DFT results

O vacancy with added S near the amorphous La2O3/amorphous SiO2 interface, 0.5 Å into the amorphous La2O3 from interface 1; DFT-HSE06 (remark: one site in one model; a metastable level; the glass itself may hold the carrier; this method missed its lab check); ε(+1/0) − E_VBM, a-La2O3: 0.93 eV